Simulation summary

| compound | space group | case | theory | remark | result |
|---|---|---|---|---|---|
| the reaction SiI3N(CH3)2* → SiI2N(CH3)2* + I* on Si/Ti-terminated Ti5Si3(0001) | - | - | harmonic transition-state theory on RPBE//rev-vdW-DF2 | the program warned about an electronic state; it probably has a faster way to split; the saddle is mainly another motion than the bond's breaking | log10(kf/s⁻¹) at 200 °C 11.5; log10(kf/s⁻¹) at 300 °C 11.7; log10(kf/s⁻¹) at 400 °C 11.8; log10 of the reverse rate coefficient in s⁻¹ per surface site at 300 °C, for unit coverages of the reacting species -19.0; common logarithm of the reaction probability per molecule striking the surface from the gas at 300 °C -6.4 |
| amorphous oxide with a metal composition of In:Ga:Zn = 5:1:3 | - | O atom (bonded to 2 In, 1 Ga and 1 Zn at 1.86 to 2.29 Å), pristine structure from quench run 6 | HSE06 on r2SCAN geometries | such values missed their lab check; a learned potential made the glass; the sign means little, as η is near 1 | C_Q (e²qQ/h) of ¹⁷O -2.78 MHz |
| beta-Si3N4 | - | Si_N–O_N pair, charge -1, spin 1/2, on the N site with 3 Si at a mean 1.74 Å and the N site with 3 Si at a mean 1.74 Å, about C1 symmetry, nucleus: N with 3 Si at 1.72 to 1.78 Å, 1.78 Å from the atom with the most spin | hybrid DFT (HSE06) | - | ¹⁴N principal hyperfine coupling constant (smallest in magnitude) 13.3 MHz; ¹⁴N A-tensor eigenvalue of intermediate magnitude 13.4 MHz; largest-magnitude principal component of the nitrogen-14 hyperfine interaction 18.7 MHz; core contribution to A_iso(¹⁴N) -1.37 MHz |
| CH3CHOH adsorbed on the Mo(110) surface with 2.3 preadsorbed EtCp ligands per nm² | - | 1.75 nm² surface supercell | optB88-vdW//rev-vdW-DF2 | the same calculation in rev-vdW-DF2 missed its lab check on clean surfaces | energy of formation from CH4(g), H2O(g) and H2(g) 1.19 eV |
| C2H6/hydroxylated m-HfO2(001), bridging OH density 7.6 nm⁻² | - | non-dissociative adsorption, θ = 0.95 nm⁻² | r2SCAN+rVV10 | - | shortest nonbonded H···Hf distance between adsorbate H and surface Hf 2.87 Å; largest change in C-H bond length on adsorption 0.006 Å; maximum adsorption-induced C–C bond length change -0.001 Å |
| V_O–H pair near the Al2O3/GaN(0001) heterointerface | - | 2.7 Å into amorphous Al2O3 from interface 1 (Ga face, (0001), of GaN) | TASK | one site in one model; the passivant doesn't stay bonded at the defect; includes a wider rearrangement of the stack; its depth differs with its charge; the same calculation in HSE06 missed its lab check | (+3/+1) charge transition level above the VBM of GaN 1.71 eV |
| magnesium zinc selenide (MgZn7Se8) | F-43m, No. 216 | point defect Co_Mg, ordered phase of the alloy | r2SCAN with HSE06 band edges | this method missed its lab check | lower end of the stable charge-state range -1 e |
| 4H-SiC | P63mc | interstitial C next to interstitial H, net spin 1 μB at charge 0 and 0 μB at charge -1, in a metastable form at charge -1 | HISS | such values missed their lab check | free-to-bound emission linewidth at 0 K (hole capture in charge state -1) 0.45 eV |
| cubic Y2O3 | Ia-3 | Sb on Y's site, on the Y site with 6 O neighbours at a mean 2.28 Å, net spin 0 μB at charge +2 and 1 μB at charge +1 | DFT (r2SCAN) | one charge is never the lowest (negative U); such values missed their lab check | Franck–Condon shift dFC in charge state +2, from the geometry of charge state +1 1.56 eV; dimensionless Huang–Rhys coupling constant S for the defect relaxing in charge state +2 from its charge +1 geometry 26; effective mode energy in charge state +2, one-dimensional +2/+1 configuration coordinate 58 meV; Franck–Condon shift dFC in charge state +1, from the geometry of charge state +2 1.14 eV; dimensionless Huang–Rhys coupling constant S for the defect relaxing in charge state +1 from its charge +2 geometry 22; effective mode energy in charge state +1, one-dimensional +2/+1 configuration coordinate 46 meV |
| corundum (Al2O3) | - | Zn_Al–Mg_Al pair, charge +1, spin 3/2, about C1 symmetry, nucleus: O with 2 Al at 1.85 to 1.93 Å, 1 Mg at 1.95 Å and 1 Zn at 1.98 Å, 4.2 Å from the atom with the most spin | r2SCAN on HSE06 geometries | - | ¹⁷O quadrupole coupling constant -5.37 MHz; Voronoi spin population of the atom 0.301 electrons |
| α-cristobalite SiO2(101) slab with 4.9 single Si–OH groups per square nanometer of surface | - | reaction O-SiI3* + NH3 → O-SiI2(NH2)* + HI (co-reactant's ligand exchange; following O-H* + SiI4 → O-SiI3* + HI; the grafted Si is bonded to one O of the surface), 1.63 nm² surface cell | HSE06-D3(BJ)//r2SCAN+rVV10 | r2SCAN+rVV10 missed its lab check on barriers | energy barrier relative to the adsorbed reactants 0.67 eV; transition state energy ETS referenced to the non-interacting reactants -0.07 eV; Ea,rev from an intermediate 0.70 eV; effective barrier with desorption included (largest climb from any state to a later one along the reaction path) 0.81 eV |
| amorphous In-Ga oxide (In:Ga = 1:5) | - | Ga atom (neighbours O at 1.81, 1.82, 1.86 and 1.92 Å; nearest metal Ga at 2.76 Å; 2.17 Å from the defect) at an O vacancy (charge +2; the missing O was bonded to 1 In and 2 Ga; nearest metals Ga at 2.2 Å, In at 2.3 Å, Ga at 2.7 Å, Ga at 2.9 Å and Ga at 3.3 Å) | HSE06 ΔSCF on r2SCAN geometries | not checked against measurements; a learned potential made the glass; without the cell's charged background, about 0.2 eV higher per unit of positive charge | ΔEB(Ga 2p) with respect to the pristine-film Ga average 0.57 eV |